[revTPSS] B2 MoW in Pm-3m, #221: electronic DOS in a window of about ±0.4 eV centered on the Fermi energy = 0.532 states/eV per atom
[DFT (r2SCAN)] Sc2TaVO8 in I-4, -3% biaxial strain in the (001) plane (remark: doubtful): mh* (harmonic average over directions) = 2.251 m₀, total energy per atom referenced to zero strain = 26.81 meV/atom